Within the study of doping limits (r2SCAN+rVV10, against HSE06's band edges), monoclinic GeSi8 (No. 11) is found to have a p-type pinning level E_pin − E_VBM of -0.76 eV and an n-type dopability limit below the conduction-band minimum (CBM) of -0.91 eV.

Within the study of doping limits (r2SCAN, against HSE06's band edges), cubic TaSi4N7 (No. 216) is found to have a p-type pinning level E_pin − E_VBM of 0.93 eV and an n-type dopability limit below the conduction-band minimum (CBM) of 0.39 eV.

Within the study of doping limits (r2SCAN+rVV10, against HSE06's band edges), Er6PtCl10 (P-1) is found to have a p-type pinning level E_pin − E_VBM of -0.80 eV.

BaTiSe3 (Pnma) was studied in the study of doping limits (r2SCAN+rVV10, against HSE06's band edges), where its p-type pinning level E_pin − E_VBM equals -0.20 eV and its n-type dopability limit below the conduction-band minimum (CBM) equals -0.19 eV.

ζ-niobia was studied in the study of doping limits (r2SCAN, against HSE06's band edges), where its p-type pinning level E_pin − E_VBM equals 1.82 eV and its n-type dopability limit below the conduction-band minimum (CBM) equals -0.35 eV.

monoclinic NaGeS2 (No. 10) was studied in the study of doping limits (r2SCAN, against HSE06's band edges), where its p-type pinning level E_pin − E_VBM equals 0.63 eV, its n-type dopability limit below the conduction-band minimum (CBM) equals -0.08 eV and its lower of the two doping limits, each measured into the gap from its band edge equals -0.08 eV.

Within the study of doping limits (r2SCAN+rVV10, against HSE06's band edges), orthorhombic Al2SbAs (No. 31) is found to have a p-type pinning level E_pin − E_VBM of -0.75 eV and an n-type dopability limit below the conduction-band minimum (CBM) of -0.03 eV.

Within the study of doping limits (r2SCAN+rVV10, against HSE06's band edges), K2SbH (I4mm) is found to have a p-type pinning level E_pin − E_VBM of 0.80 eV, an n-type dopability limit below the conduction-band minimum (CBM) of 0.29 eV and a lower of the two doping limits, each measured into the gap from its band edge of 0.29 eV.

Within the study of doping limits (r2SCAN, against HSE06's band edges), Tl9GaTi3O12 (Pm) is found to have a p-type pinning level E_pin − E_VBM of 1.14 eV, an n-type dopability limit below the conduction-band minimum (CBM) of 0.88 eV and a lower of the two doping limits, each measured into the gap from its band edge of 0.88 eV.

Within the study of doping limits (r2SCAN, against HSE06's band edges), In3AlO6 (R-3) is found to have a p-type pinning level E_pin − E_VBM of 0.95 eV and an n-type dopability limit below the conduction-band minimum (CBM) of -1.38 eV.

Within the study of doping limits (r2SCAN+rVV10, against HSE06's band edges), monoclinic Se5S (No. 5) is found to have a p-type pinning level E_pin − E_VBM of -0.53 eV.

Within the study of doping limits (r2SCAN, against HSE06's band edges), ThSn2O6 (C2/m) is found to have a p-type pinning level E_pin − E_VBM of 1.38 eV and an n-type dopability limit below the conduction-band minimum (CBM) of -0.13 eV.